DFT results

SnZrS4 in P3m1, No. 156, arsenic replacing sulfur (As(S)) (site 7 of 8), 12.5% As doping by DFT-PBE => calculated gap between filled and empty levels 0.000 eV
In2Ga3AlSbAs5 in Cm, No. 8 by PBE+D3(BJ) => calculated gap between filled and empty levels 0.017 eV